We ran WC on Cu2CoSiTe4 (space group No. 121) (remark: not the ground state) and found that its N(E) within ~0.2 eV of EF is 0.548 states/eV per atom, its spin polarization near the Fermi level is -51.31 % and its largest atomic spin magnetic moment is 1.801 μ_B. When In3GaO (space group No. 221) (fixed Y3GaO cell) is calculated with PBEsol+SOC, the N(E) within ~0.2 eV of EF is 0.531 states/eV per atom. We ran r²SCAN on TaWRhNi5 (space group Amm2) and found that its N(E) within ~0.2 eV of EF is 0.622 states/eV per atom. We ran GGA-PBEsol on cubic Laves phase YCo2 (space group Fd-3m) (-0.8% biaxial strain in the (111) plane) and found that its N(E) within ~0.2 eV of EF is 1.326 states/eV per atom, its spin polarization near the Fermi level is -39.15 %, its largest atomic spin magnetic moment is 0.961 μ_B, its E_strained − E_unstrained is 1.070 meV per atom and its average in-plane stress (σxx + σyy)/2 (tensile > 0) is -1.300 GPa. When Hf5AlC2 (space group No. 187) is calculated with optB88-vdW, the N(E) within ~0.2 eV of EF is 0.389 states/eV per atom. When Zr2Ag2Ga3Sn (space group No. 69) is calculated with HISS, the N(E) within ~0.2 eV of EF is 0.281 states/eV per atom. When NiZn (space group No. 221) (fixed NiNb cell) is calculated with OFR2, the N(E) within ~0.2 eV of EF is 0.693 states/eV per atom, the mean carrier speed at the Fermi energy is 4.242 10⁵ m/s and the largest atomic spin magnetic moment is 0.001 μ_B. We ran r²SCAN on Ru4Cu (space group No. 87) (+5.4% shear deformation between [100] and [001]) and found that its N(E) within ~0.2 eV of EF is 1.165 states/eV per atom, its E_strained − E_unstrained is 20.27 meV per atom and its shearing stress is 8.935 GPa. When D022 VPt3 (space group No. 139) (+1.2% (001) biaxial strain) is calculated with GGA-PBEsol, the N(E) within ~0.2 eV of EF is 0.959 states/eV per atom, the mean carrier speed at the Fermi energy is 2.930 10⁵ m/s, the spin polarization near the Fermi level is 24.08 %, the largest atomic spin magnetic moment is 0.396 μ_B, the E_strained − E_unstrained is 4.304 meV per atom and the average in-plane stress (σxx + σyy)/2 (tensile > 0) is 4.029 GPa. In experiments on unstrained VPt3 (phase not stated), the ordered moment is 1 μB (for V, 1.7 K, atomically ordered). We ran PBEsol+SOC on InGeP (space group No. 160) and found that its N(E) within ~0.2 eV of EF is 0.308 states/eV per atom and its mean carrier speed at the Fermi energy is 7.989 10⁵ m/s. We ran r²SCAN+rVV10 on LaRuC2 (space group Amm2) and found that its N(E) within ~0.2 eV of EF is 0.391 states/eV per atom and its mean carrier speed at the Fermi energy is 3.941 10⁵ m/s. When Ba2Rh2Zn (space group No. 166) (+0.8% (10-10) biaxial strain) is calculated with GGA-PBEsol, the N(E) within ~0.2 eV of EF is 1.071 states/eV per atom, the E_strained − E_unstrained is 0.412 meV per atom and the average in-plane stress (σxx + σyy)/2 (tensile > 0) is 0.396 GPa. We ran r²SCAN on Ni3Pd3Ga2 (space group No. 47) and found that its N(E) within ~0.2 eV of EF is 0.611 states/eV per atom, its spin polarization near the Fermi level is -66.69 %, its VRH shear modulus G is 67.37 GPa, its Young's modulus (Voigt–Reuss–Hill average) is 180.1 GPa, its largest atomic spin magnetic moment is 0.564 μ_B and its Poisson's ratio (Voigt–Reuss–Hill average) is 0.337. We ran N12 on Rb3CrSe4 (space group No. 217) and found that its N(E) within ~0.2 eV of EF is 0.549 states/eV per atom, its spin polarization near the Fermi level is 99.99 % and its largest atomic spin magnetic moment is 1.046 μ_B. We ran r²SCAN on Rb2HgF6 (space group No. 225) (uniaxial strain ε = -1.6% along [001]) (remark: doubtful: the average over energy may be far from the value at the Fermi level itself, and can even change the other way) and found that its N(E) within ~0.2 eV of EF is 0.952 states/eV per atom. When CdAu2Ga (space group No. 194) is calculated with r²SCAN, the N(E) within ~0.2 eV of EF is 0.194 states/eV per atom.